According to DFT-r2SCAN, Sc2B4O9 [No. 7] (non-spin-polarized) has a volume of 9.2 Å³/atom. At the DFT-r2SCAN level, SrLa2NiTe5 [P21/m] shows a lead of parallel spins over the best other order of 46 meV per magnetic atom. According to DFT-r2SCAN, the (10-10) surface of FeN [P63mc] has a surface energy of 1.57 J/m2. At the DFT-r2SCAN level, Sr2AlRuO6 [No. 225] shows a gain of the lowest order found, collinear or not, over the try's own of 4.2 meV per magnetic atom, a gain of a non-collinear order with the crystal held of 0.0 meV per magnetic atom, a gain of a non-collinear order over the lowest collinear one of 0.0 meV per magnetic atom, a gain of a non-coplanar order over the lowest flat or collinear one of 0.0 meV per magnetic atom, a lead of the lowest order, collinear or not, over parallel spins of 86 meV per magnetic atom and a magnetisation with spins free to turn of 0.00 T.